inverse spinel Zn2SnO4 (Imma, #74), plane: (1 0 0), donors: 5, acceptors: 5, bias: 0.3, permittivity: 2.8 | HSE06 with spin-orbit coupling | calculated difference between the lowest direct and fundamental band gaps (E_dir − E_g): 0.00 eV | n-side electron DOS mass: 0.27 m_e
BiSb3S6 (P2_1/m, #11), plane: (-1 0 2), donors: 5, acceptors: 5, bias: 0.3 | HSE06 with spin-orbit coupling | calculated difference between the lowest direct and fundamental band gaps (E_dir − E_g): 0.09 eV | n-side electron DOS mass: 0.68 m_e